{"compound": "the reaction SiF3* → SiF2* + F* on Rh(211)", "method": "harmonic transition-state theory on rev-vdW-DF2", "remark": "this method missed its lab check on barriers", "decadic logarithm of the forward rate coefficient in s⁻¹ at 200 °C": 4.9, "decadic logarithm of the forward rate coefficient in s⁻¹ at 300 °C": 6.2, "decadic logarithm of the forward rate coefficient in s⁻¹ at 400 °C": 7.2, "300 °C reverse rate constant per site at unit coverages, log10(k/s⁻¹)": 8.7}
{"compound": "Ni3Al", "space_group": "Pm-3m", "system": "F trapped at a vacancy of Al", "method": "PBEsol on rescaled r²SCAN geometries", "remark": "not checked against measurements; run without spin, though r2SCAN would give the crystal moments", "log₁₀(N_vac/N_host) for a trapped F fraction of 0.5 at T = 100 °C": -39.6, "log₁₀(N_vac/N_host) for a trapped F fraction of 0.5 at T = 400 °C": -23.0, "log₁₀(N_vac/N_host) for a trapped F fraction of 0.5 at T = 800 °C": -15.3}
{"compound": "Si(100)-(2×1) passivated with one F per dimer atom (two per dimer)", "system": "etch step F2(g) → F (on a further Si and a further Si) + F (on the site's own Si), with the surface's Si-Si parted (the first reaction of F2 near the Si-Ge back bond of (*Ge)2SiF2; once the site has reacted with 1 F2; Ge in place of three of the site's Si neighbours), simulation cell with a 1.18 nm² cross-section parallel to the surface", "method": "rev-vdW-DF2//r²SCAN+rVV10", "remark": "r2SCAN+rVV10 missed its lab check on barriers; another bond may react more easily; the saddle may be that of another motion", "activation energy from the adsorbed state [eV]": 0.06, "energy of the TS referenced to the separated reactants [eV]": -0.04, "activation energy of the reverse reaction [eV]": 5.86, "largest cumulative energy rise between any state and a later one on the reaction pathway [eV]": 0.06}
{"compound": "iridium", "space_group": "Fm-3m", "system": "N_i-O_Ir defect pair (O off-center), 108-atom host supercell, solutes separated by 5.10 Å, no host atom adjacent to both, 4 iridium atoms around N and 3 around O", "method": "r2SCAN meta-GGA", "change in relaxation volume upon pair formation [Å³]": -0.8, "maximum host-atom displacement [angstrom]": 0.43, "net Bader charge of nitrogen [e]": -0.83, "minimum N-Ir distance [angstrom]": 1.92, "net Bader charge of oxygen [e]": -0.79, "minimum O-Ir distance [angstrom]": 2.00}
{"compound": "Sb:Hf0.5Zr0.5O2 in the non-polar Pbcn phase, with Sb on 6.25% of cation sites and compensating V_O on 1.56% of O sites", "system": "relaxed lattice parameters and positions (zero stress), one Hf15Zr15Sb2O63 SQS, no configurational averaging", "method": "DFT (PBEsol)", "remark": "not checked against measurements", "relative energy with respect to the ferroelectric Pca2_1 phase [meV per formula unit]": 86.4}
{"compound": "gas-phase reaction Se(NHMe)2 → Se(NHMe) + NHMe", "method": "ωB97M-V//PBE0-D3(BJ)", "remark": "not checked against measurements", "bond dissociation enthalpy at 298 K [kJ/mol]": 207.0, "ΔG_r at 298 K and 1 bar [kJ/mol]": 151, "ΔG_r at 500 K and 1 bar [kJ/mol]": 113, "ΔG_r at 700 K and 1 bar [kJ/mol]": 75}
{"compound": "gaseous Mo(OH)3", "system": "name: trihydroxomolybdenum", "method": "binary-encounter-Bethe (BEB) theory on Hartree-Fock orbitals with an ωB97M-V threshold", "remark": "not checked against measurements; Hartree-Fock's electronic state may differ from DFT's", "total EI cross section (10 eV) [Å²]": 0.126, "total EI cross section (12 eV) [Å²]": 0.357, "total EI cross section (15 eV) [Å²]": 1.05, "total EI cross section (20 eV) [Å²]": 2.94, "total EI cross section (30 eV) [Å²]": 5.92, "total EI cross section (50 eV) [Å²]": 8.63}
{"compound": "a-SiO2 slab with 4.1 surface OH per nm²", "system": "trichloro(cyclopentadienyl)hafnium adsorbed on a full inhibitor layer of bis(dimethylamino)dimethylsilane (bound by SiMe2(NMe2)2 + H* → SiC4H12N* + C2H7N; 2.1 per nm²), less one molecule per cell,, surface cell area 1.45 nm², p = 10 Pa", "method": "transition-state theory on ωB97M-V//r²SCAN+rVV10", "remark": "not checked against measurements; one patch of a glass that a learned potential made; the reference layer relaxed to a lower form; the slab has a lower form; with estimated vibrations", "log₁₀ of the equilibrium fractional surface coverage of the undissociated molecule at 250 °C, reactions excluded": -7.0}